Calculations on Ru-site Pt (Pt_Ru) in tetragonal MgRu2Ge2 (P4/mbm) (1 in 12) with r2SCAN yield a lattice constant a of 7.167 Å, a lattice constant c of 2.915 Å, a mean distance from the doped site to its 6 nearest neighbours of 2.642 Å and a change in volume per atom of 0.815 %. Calculations on Zn-site Cd (Cd_Zn) in rhombohedral MnZnTi2O6 (R3) (1 in 4) with PBEsol yield a net spin moment of the cell of 20 μB and a largest spin moment on one atom of 4.047 μB. Calculations on neutral antisite Ru on the Be sublattice (Ru_Be) (site 1 of 2) in hexagonal Be2Ru (P63/mmc) (36-atom cell) with r2SCAN yield a mean outward shift of the defect site's first shell of neighbours of 0.066 Å and a largest shift of a host atom of 0.066 Å. With LDA, we obtain for the (010) face of monoclinic MgZn2Te3 (Cc) (6.6 Å film) (remark: doubtful: it includes the strain energy of another functional's geometry) a surface energy of 0.43 J/m2. With HSE06, we obtain for a neutral Al vacancy in Al4PAsSb2 (I-4) (40-atom cell) a calculated widest gap near the Fermi level of 0.902 eV and a calculated gap between filled and empty levels of 0.000 eV. With HISS, we obtain for the (100) face of tetragonal NaAlSe2 (I4/mcm) (7.5 Å film) (remark: doubtful: it includes the strain energy of another functional's geometry) a surface energy of 0.15 J/m2. With HSE12s, we obtain for monoclinic NbWMoSe6 (Cm) a density of states within about 0.4 eV of the Fermi level of 0.283 states/eV per atom. With r2SCAN, we obtain for hexagonal SrPdP (P-6m2) a lattice constant a of 4.134 Å and a lattice constant c of 4.468 Å.